Calculated properties

At the HSE06 hybrid DFT level, N on O's site in MgO (Fm-3m) (charge +2, spin 1/2, about C2v symmetry, nucleus: Mg with 5 O at 2.01 to 2.11 Å and 1 N at 2.33 Å, 2.33 Å from the atom with the most spin, mean of 2 alike) (remark: this charge is never the stable one; the isotropic part lacks core polarization) shows an A_iso(²⁵Mg) of -0.70 MHz and a b(²⁵Mg) = (A∥ − a)/2 of -1.00 MHz.